## tetragonal MgZr3Co2(110) surface in #123, 4.3 Å film
r2SCAN results
density of states N(E) averaged over approximately EF ± 0.2 eV: 0.668 states/eV per atom
spin polarization ratio near the Fermi energy: -13.70 %
largest local magnetic moment (spin contribution): 0.707 Bohr magnetons

## monoclinic La4GaSb(100) surface in #15, 8.2 Å film
r²SCAN+SOC results
density of states N(E) averaged over approximately EF ± 0.2 eV: 1.303 states/eV per atom

## Zr4SnPN2 in P-6m2, (11-20) surface, 5.0 Å film
r2SCAN results
density of states N(E) averaged over approximately EF ± 0.2 eV: 0.504 states/eV per atom

## tetragonal SrRuPF(100) surface in #129, 6.0 Å film
vdW-DF3-opt1 results
density of states N(E) averaged over approximately EF ± 0.2 eV: 0.475 states/eV per atom

## tetragonal V5Mo4Rh(110) surface in #123, 6.4 Å film
r2SCAN results
remark: doubtful
density of states N(E) averaged over approximately EF ± 0.2 eV: 1.209 states/eV per atom

## tetragonal NbRh2Al3(110) surface in #123, 6.2 Å film
PBEsol results
density of states N(E) averaged over approximately EF ± 0.2 eV: 0.742 states/eV per atom

## monoclinic Sc4TiO4Se4(100) surface in #12, 19.7 Å film
PBEsol results
density of states N(E) averaged over approximately EF ± 0.2 eV: 0.101 states/eV per atom

## rhombohedral Ru2RhCoAl4(11-20) surface in #160, 8.3 Å film
HSE06 results
density of states N(E) averaged over approximately EF ± 0.2 eV: 0.294 states/eV per atom